First-principles data

Crystal & Space group & System & Method & Work function [eV] \\
\hline
tetragonal Co$_6$PdPt(102) slab & P4/mmm & - & r²SCAN & 4.65 \\
monoclinic Sm$_4$AsS$_3$(101) slab & C2/m & - & r²SCAN & 2.43 \\
hexagonal Mn$_5$Si$_3$C(10$\bar{1}$2) slab & P6$_3$/mcm & - & r²SCAN & 4.10 \\
orthorhombic Th$_2$NiC(150) slab & Cmcm & spin polarization neglected & r²SCAN & 3.32 \\
hexagonal Zr$_3$O(10$\bar{1}$3) slab & P6$_2$22 & - & r²SCAN & 3.53 \\
rhombohedral V$_2$Mn$_2$C$_3$(10$\bar{1}$4) slab & R$\bar{3}$m & - & PBEsol & 4.17 \\
orthorhombic Zr$_6$O$_2$N(112) slab & Pnnm & - & r²SCAN & 3.31 \\
cubic MnFe$_2$(311) slab & Fd$\bar{3}$m & - & r²SCAN & 4.15 \\
tetragonal LuCo$_2$Zn$_4$(110) slab & I4/mmm & - & r²SCAN & 3.16 \\
cubic PaFe$_2$Al(110) slab & Fm$\bar{3}$m & - & r²SCAN & 3.27 \\
orthorhombic Y$_2$SbTe$_2$(010) slab & Ibam & - & r²SCAN & 3.95 \\
rhombohedral TaRe$_2$C$_2$(10$\bar{1}$4) slab & R$\bar{3}$m & - & r²SCAN & 4.19 \\